Simulation summary

ordered GeTe0.875Se0.125 (R3m)
functional: r2SCAN+rVV10
formation energy from the elements: -0.05 eV/atom

manganese iron boride Mn2Fe21B6 (Fm-3m)
functional: r2SCAN
formation energy from the elements: -0.11 eV/atom

InGeSe3 (P-31m)
functional: r2SCAN+rVV10
formation energy from the elements: -0.52 eV/atom

scandium nickel silicide ScNi3Si2 (C2/m)
functional: r2SCAN
formation energy from the elements: -0.76 eV/atom

CsLiBr2 (P4/nmm)
functional: r2SCAN+rVV10
formation energy from the elements: -1.90 eV/atom

actinium tantalum oxide AcTaO4 (Cmc2_1)
functional: r2SCAN
formation energy from the elements: -3.53 eV/atom

Li4Ni3V3Sb2O16 (Cm)
functional: r2SCAN+U
formation energy from the elements: -2.01 eV/atom

Ta2ReOs (Fm-3m)
functional: r2SCAN
formation energy from the elements: -0.43 eV/atom

LiAsTeO6 (P-31c)
functional: r2SCAN
formation energy from the elements: -1.37 eV/atom

Ba2TaO4 (I4/mmm)
functional: r2SCAN
formation energy from the elements: -3.05 eV/atom

strontium iron oxide Sr3Fe2O5 (Immm)
functional: HSE06
formation energy from the elements: -2.34 eV/atom

calcium rhodium boride Ca2Rh5B4 (Fmmm)
functional: r2SCAN
formation energy from the elements: -0.69 eV/atom

Ag2NiF4 (Pbam)
functional: r2SCAN
formation energy from the elements: -1.64 eV/atom

barium palladium sulfide BaPdS2 (Cmcm)
functional: HSE06
formation energy from the elements: -1.44 eV/atom

CaFe3Si4O12 (C2)
functional: r2SCAN+U
formation energy from the elements: -2.70 eV/atom

intermetallic Fe4Ni (C2/m)
functional: PBEsol
formation energy from the elements: 0.07 eV/atom

Mo2MnB2 (P4/mbm)
functional: r2SCAN
formation energy from the elements: -0.50 eV/atom

rubidium copper manganese selenide RbCuMnSe2 (I-4m2)
functional: r2SCAN
formation energy from the elements: -0.96 eV/atom

CaSiP2 (I-42d)
functional: r2SCAN
formation energy from the elements: -0.80 eV/atom

calcium vanadium oxide CaV3O8 (Cm)
functional: r2SCAN
formation energy from the elements: -2.65 eV/atom

intermetallic TiTa2Fe8Al (P3m1)
functional: r2SCAN
formation energy from the elements: -0.14 eV/atom

Mg3SiO4F2 norbergite
functional: r2SCAN+rVV10
formation energy from the elements: -3.36 eV/atom

CaAs2O6 (P-31m)
functional: r2SCAN
formation energy from the elements: -1.94 eV/atom

lithium strontium phosphide Li4Sr3P4 (Immm)
functional: LAK
formation energy from the elements: -1.03 eV/atom